Computed values

NH adlayer/Al-terminated D0₂₃-ZrAl₃(110), in-plane cell area 1.47 nm² / RPBE//rev-vdW-DF2 (remark: not checked against measurements; the surface itself rearranges; at best metastable in rev-vdW-DF2) / mean formation energy per adsorbate at 16.3 per nm², against NH₃(g) and H₂(g): -0.03 eV
an adlayer of N(CH3)2 on Al/Ru-terminated RuAl(110), 1.01 nm² cell / r²SCAN+rVV10//rev-vdW-DF2 (remark: not checked against measurements; the surface itself rearranges; a forced packing, past saturation; the slab's lower magnetic state isn't used) / average formation energy per adsorbate at a coverage of 6.9 nm⁻², relative to gas-phase CH₄, NH₃ and H₂: 2.61 eV
F adlayer on the Al-terminated NiAl(100) surface, in-plane cell area 1.0 nm² / optB88-vdW//rev-vdW-DF2 (remark: not checked against measurements) / adlayer formation energy per adsorbate at 1.0/nm², with gas-phase F₂ as the reference state: -4.95 eV / adlayer formation energy per adsorbate at 4.0/nm², with gas-phase F₂ as the reference state: -4.89 eV / adlayer formation energy per adsorbate at 6.0/nm², with gas-phase F₂ as the reference state: -4.84 eV / adlayer formation energy per adsorbate at 8.0/nm², with gas-phase F₂ as the reference state: -4.83 eV / adlayer formation energy per adsorbate at 10.0/nm², with gas-phase F₂ as the reference state: -4.82 eV / adlayer formation energy per adsorbate at 12.1/nm², with gas-phase F₂ as the reference state: -4.78 eV
an adlayer of NH2 on Rh(100), 1.16 nm² cell / r²SCAN+rVV10//rev-vdW-DF2 / mean formation energy per adsorbate at 0.9 per nm², against NH₃(g) and H₂(g): -0.92 eV / mean formation energy per adsorbate at 3.4 per nm², against NH₃(g) and H₂(g): -0.88 eV / mean formation energy per adsorbate at 5.2 per nm², against NH₃(g) and H₂(g): -0.84 eV / mean formation energy per adsorbate at 6.9 per nm², against NH₃(g) and H₂(g): -0.80 eV / mean formation energy per adsorbate at 8.6 per nm², against NH₃(g) and H₂(g): -0.63 eV / mean formation energy per adsorbate at 10.3 per nm², against NH₃(g) and H₂(g): -0.46 eV
an adlayer of atomic O on Al/Cu-terminated θ-CuAl2(101), 1.41 nm² cell / RPBE//rev-vdW-DF2 (remark: not checked against measurements) / adlayer formation energy per adsorbate at 0.7/nm², with gas-phase O₂ as the reference state: -3.40 eV
an adlayer of CH on Al-terminated Ni2Al3(10-11), 1.21 nm² cell / optB88-vdW//rev-vdW-DF2 (remark: not checked against measurements; the surface itself rearranges) / mean formation energy per adsorbate at 9.9 per nm², against CH₄(g) and H₂(g): 1.14 eV / mean formation energy per adsorbate at 10.8 per nm², against CH₄(g) and H₂(g): 1.29 eV
NH adsorbed on the η2-phase CuAl (001) surface, Al/Cu-terminated, in the b < c < a cell setting, in-plane cell area 1.23 nm² / RPBE//rev-vdW-DF2 (remark: not checked against measurements; the surface itself rearranges; at best metastable in rev-vdW-DF2) / mean formation energy per adsorbate at 8.9 per nm², against NH₃(g) and H₂(g): -0.23 eV